Computed values

[TASK] O-vacancy complex with 2 N in place of 2 neighboring O, near the interface between amorphous Al2O3 and the amorphous InGaZnO4 beneath it, d_int = 0.7 Å (in a-InGaZnO4, from interface #2) (remark: one site in one model; the glass itself may hold the carrier; the defect moves or rebonds away from this site; includes a wider rearrangement of the stack; the same calculation in HSE06 missed its lab check): transition level above valence band of amorphous InGaZnO4 (0/-2) = 2.38 eV
[TASK] oxygen vacancy near the a-SiO2/a-InGaZnO4 interface, site in the amorphous SiO2 film, 5.6 Å off interface 1, CN = 2 (Si) (remark: one site in one model; one charge is only metastable; not converged with the cell's size; the same calculation in HSE06 missed its lab check): transition level above valence band of amorphous InGaZnO4 (+1/0) = 2.52 eV
[HISS] oxygen vacancy near the a-HfO2/a-InGaZnO4 interface, d_int = 0.0 Å (in a-HfO2, from interface #1) (remark: one site in one model; a metastable level in HSE06; includes a wider rearrangement of the stack; the same calculation in HSE06 missed its lab check): transition level above valence band of amorphous InGaZnO4 (+1/0) = 3.29 eV